We ran r2SCAN+U on MnNbO4 (C2/m) and found that its calculated smallest direct band-gap energy Eg,dir is 1.11 eV.